Calculated properties

Calculations on H6 Li1 Mn1 Rb1 Tl1 (P3m1) with rSCAN (remark: doubtful: it includes the strain energy of another functional's geometry) yield an energy of formation of -0.13 eV/atom.
With DFT-PBEsol, we obtain for the (100) face of Ni5 Pt2 (C2/m) (thickness t = 11.9 Å) a density of states within about 0.2 eV of the Fermi level of 1.509 states/eV per atom, a spin polarisation near the Fermi level of -72.88 % and a largest spin moment on one atom of 0.831 μB.